RhIr$_{2}$Mg$_{6}$ (#164), (10-10) surface plane, d$_{slab}$ = 7.8 Å by r2SCAN -> mean distance to the nearest neighbour 2.584 Å, distance between the film's outermost nuclei 6.332 Å, shortest distance between two atoms 2.544 Å
MgBeSi2As3P (P1) by optB86b-vdW (remark: doubtful: it includes the strain energy of another functional's geometry) -> formation energy -0.25 eV/atom